With MS0, we obtain for BaPtS6Te (P-31m, trigonal) an energy of formation of -0.41 eV/atom.
With GGA-PBEsol, we obtain for Ba2Mn2O5 (P4/mmm) (remark: not the ground state) an energy of formation of -2.23 eV/atom.
With r²SCAN, we obtain for TiRu7 (Fm-3m) an energy of formation of -0.07 eV/atom.
Calculations on NbP2Sc (P4/mmm, tetragonal) with PET-OMAD-S (machine-learned potential) yield a lowest optical phonon at the zone centre (negative if imaginary) of 90.26 cm⁻¹.